Simulation summary

compound; system; theory; remark; quadrupole coupling C_Q of ¹¹⁵In [MHz]; field-gradient asymmetry η
non-crystalline InGaZnO4 formed by cooling at 270 kelvin per picosecond; In atom (bonded to 6 O at 2.06 to 2.56 Å), melt-quench model no. 3, without defects; r2SCAN; "such values missed their lab check, which had only other elements; a learned potential made the glass"; 40; 0.70